| Compound | Case | Method | Remark | O 1s binding energy shift in the initial-state approximation, relative to the O mean in the pristine film [eV] | ΔEB(O 1s, initial state) with respect to the same site in the defect-free cell [eV] |
|---|---|---|---|---|---|
| amorphous InGaZnO4 (a-InGaZnO4) | O atom (bonded to 1 In and 2 Ga; 2.62 Å from the defect) at an O vacancy holding one H (charge +1; as H on metal; the missing O was bonded to 1 In, 1 Ga and 2 Zn; nearest metals Ga at 1.9 Å, In at 2.3 Å, Zn at 2.6 Å, Zn at 3.1 Å and In at 3.6 Å) | r2SCAN | not checked against measurements; a learned potential made the glass; includes a lasting rearrangement of the glass; without the cell's charged background, about 0.2 eV higher per unit of positive charge; with the core hole its sign may differ | 0.42 | 0.17 |